| formula | space group | functional | mean distance from the Na site to its 9 nearest neighbours [Å] |
|---|---|---|---|
| Au3NaS2 | C2/m | GGA-PBE | 3.195 |